Q: What does DFT (r2SCAN) give for the (100) surface of LiCoAs in P4/nmm (9.4 Å film) (remark: doubtful: it includes the strain energy of another functional's geometry)?
A: The surface energy is 1.20 J/m².

Q: What does MACE-MPA-0 (machine-learned potential) give for the (11-20) surface of wurtzite BeO in P63mc (8.1 Å film)?
A: The surface energy is 1.50 J/m².

Task: estimate the PET-MAD-S 1.6 (machine-learned potential) result for the (11-20) surface of InGaNAs in P3m1 (7.5 Å film).
Answer: surface energy 0.55 J/m²

Q: What does PET-OMat-S (machine-learned potential) give for the (110) NiNbSi surface in F-43m (4.0-Å-thick slab)?
A: The surface energy is 1.87 J/m².

Task: estimate the PET-OMat-S (machine-learned potential) result for the (100) orthorhombic platinum monogermanide surface (11.7-Å-thick slab).
Answer: surface energy 1.13 J/m²

Q: What does DFT-PBEsol give for the (11-20) surface of TiSi3C4 in P3m1 (6.3 Å film)?
A: The surface energy is 2.44 J/m².

Task: estimate the LAK result for the (010) ordered Sn$_{0.5}$Si$_{0.5}$O$_2$ surface in Cmmm (6.4-Å-thick slab) (remark: doubtful: it includes the strain energy of another functional's geometry).
Answer: surface energy 1.25 J/m²

Q: What does SevenNet-0 (machine-learned potential) give for the (11-20) surface of PdFe in R-3m (9.5 Å film)?
A: The surface energy is 1.91 J/m².

Q: What does DFT-PBE give for the (0001) hcp ruthenium metal surface (8.5-Å-thick slab) (remark: doubtful: it includes the strain energy of another functional's geometry)?
A: The surface energy is 2.66 J/m².

Task: estimate the DFT (r2SCAN) result for the (010) ordered Hf$_{0.5}$Ti$_{0.5}$N surface in C2/m (7.7-Å-thick slab) (remark: doubtful: it includes the strain energy of another functional's geometry).
Answer: surface energy 2.97 J/m²

Q: What does CHGNet 0.3.0 (machine-learned potential) give for the (110) zinc-blende gallium bismide surface in F-43m (13.4-Å-thick slab)?
A: The surface energy is 0.18 J/m².

Task: estimate the vdW-DF2 result for the (100) surface of IrPtGeSi in Pmn21 (5.4 Å film) (remark: doubtful: it includes the strain energy of another functional's geometry).
Answer: surface energy 1.21 J/m²